Calculated properties

freestanding anatase (I41/amd) TiO2 (110) slab with 13 cation layers, before adsorption by HSE06 on r²SCAN+rVV10 geometries (remark: not checked against measurements; these methods wrongly put other TiO2 phases below rutile) => formation energy from the bulk rutile polymorph (P42/mnm) 211.4 meV per cation, energy of the bulk counterpart above bulk rutile (P42/mnm) -91.7 meV per cation